| Compound | Space group | System | Theory | Remark | Result |
|---|---|---|---|---|---|
| Ge2SiC | P3m1 | neutral Si interstitial, 36-atom cell | GFN1-xTB (tight binding) | - | density of states within about 0.4 eV of the Fermi energy 0.294 states/eV per atom |
| NiTi2 | - | (111) film, about 10 Å thick | DFT (PBE) | - | density of states within about 0.2 eV of the Fermi energy 1.827 states/eV per atom |
| InBP₂ | P3m1 | neutral boron-on-phosphorus antisite (3-fold site), 36-atom host supercell, chemical potentials taken from the elemental phases | r2SCAN+rVV10 | - | formation energy E_f 1.89 eV |
| Pb₂Sb₃AsO₁₂ | P312 | - | DFT (PBEsol) | doubtful: the cell and its end members may not have kept one structure | formation energy referenced to the P3̄1m phases of PbAs₂O₆ and PbSb₂O₆ 13.85 meV per atom |